First-principles data

We ran optB88-vdW//rev-vdW-DF2 on CCCHO(ads) → HCO(ads) + C2(ads) on Mo(111) (remark: the same calculation in rev-vdW-DF2 missed its lab check) and found that its E_a from the adsorbed reactant is 0.36 eV.
When Al(CH3CH(CH2)CH3)3Cl* → Al(CH3CH(CH2)CH3)3* + Cl* on the Al-terminated γ-TiAl(110) surface is calculated with optB88-vdW//rev-vdW-DF2 (remark: the same calculation in rev-vdW-DF2 missed its lab check), the E_a from the adsorbed reactant is 0.68 eV.
When the reaction Al(dmap)Cl* → Al(dmap)* + Cl* on Al-terminated θ-CuAl2(001) (dmap: 1-dimethylamino-2-propoxide) is calculated with rev-vdW-DF2 (remark: this method missed its lab check; the surface itself rearranges; an earlier saddle may be higher), the E_a from the adsorbed reactant is 0.49 eV.
When the reaction Al(MeCp)Cl* → AlCl* + (MeCp)* on Al/Sc-terminated Al3Sc(111) is calculated with rev-vdW-DF2 (remark: this method missed its lab check; the saddle is mainly another motion than the bond's breaking), the E_a from the adsorbed reactant is 0.27 eV.
We ran RPBE//rev-vdW-DF2 on the reaction cyclo[CH2CH2CH2CH2CH2]* → cyclo[CH2CH2CH2CH2CH]* + H* on Si-terminated tetragonal MoSi2(112) (remark: the reactant is unbound in this method, so this means little) and found that its E_a from the adsorbed reactant is 1.45 eV.
When the reaction SiH3Cl* → SiH2Cl* + H* on Si-terminated CoSi2(111) precovered with 5.4 SiCl per nm² (simulation cell of 1.12 nm² in the surface plane) is calculated with rev-vdW-DF2 (remark: this method missed its lab check on clean surfaces' barriers; DFT didn't follow the whole path), the E_a from the adsorbed reactant is 0.66 eV and the reverse activation barrier from the separately adsorbed products is 1.28 eV.
When CH3N(C)CH2* → CH3NC* + CH2* on Al/Co-terminated CoAl(110) is calculated with RPBE//rev-vdW-DF2 (remark: the program warned about an electronic state), the E_a from the adsorbed reactant is 0.96 eV.
When the reaction Co(Me-amd)2* → Co(CH3NC(CH3)NCH2)(Me-amd)* + H* on Co/Si-terminated CoSi(100) (Me-amd: N,N'-dimethylacetamidinate) is calculated with optB88-vdW//rev-vdW-DF2 (remark: the same calculation in rev-vdW-DF2 missed its lab check; the barrier may be too low, as DFT didn't follow the whole path), the E_a from the adsorbed reactant is 0.87 eV and the transition-state energy referenced to the vapor-phase reactant is -4.03 eV.
We ran r2SCAN+rVV10//rev-vdW-DF2 on CHNH2* → NH2* + CH* on Al/Ni-terminated NiAl(110) (remark: the same calculation in rev-vdW-DF2 missed its lab check) and found that its E_a from the adsorbed reactant is 0.92 eV.
When dissociation of adsorbed cyclo[CH2CH2CH2CH2CH2] into cyclo[CH2CH2CH2CH2CH]* and H* on Rh(211) is calculated with RPBE//rev-vdW-DF2 (remark: the reactant is unbound in this method, so this means little), the E_a from the adsorbed reactant is 0.61 eV.
When the elementary step O2* → 2O* on Ir(111) in the presence of 1.9 CH2CHCH2* per nm² (simulation cell of 1.03 nm² in the surface plane) is calculated with r2SCAN+rVV10//rev-vdW-DF2 (remark: the same calculation in rev-vdW-DF2 missed its lab check on clean surfaces' barriers), the E_a from the adsorbed reactant is 0.17 eV, the reverse activation barrier from the separately adsorbed products is 2.52 eV and the ΔE_a,app (covered − clean), with gas-phase reference states is -0.22 eV.
When Si2Cl6* dissociation to 2 SiCl3* on the Si termination of Mo3Si(110) is calculated with RPBE//rev-vdW-DF2 (remark: only an estimate, as no saddle converged; the reactant is unbound in this method, so this means little), the E_a from the adsorbed reactant is 0.69 eV.
When the reaction SiHCH3* → SiCH3* + H* on W(110) is calculated with rev-vdW-DF2 (remark: this method missed its lab check), the E_a from the adsorbed reactant is 0.03 eV.
When the reaction Ta(CH3)3Cl2* → Ta(CH3)2Cl2* + CH3* on Al-terminated Al3Ta(110) is calculated with r2SCAN+rVV10//rev-vdW-DF2 (remark: the same calculation in rev-vdW-DF2 missed its lab check; an adsorbed state has a lower form, perhaps behind a barrier; DFT didn't follow the whole path), the E_a from the adsorbed reactant is 0.39 eV.
We ran RPBE//rev-vdW-DF2 on the reaction SiFN(CH3)2* → SiN(CH3)2* + F* on Si-terminated tetragonal WSi2(112) and found that its E_a from the adsorbed reactant is 0.71 eV.
When CCO* → C2* + O* on Cu(111) is calculated with RPBE//rev-vdW-DF2, the E_a from the adsorbed reactant is 3.50 eV.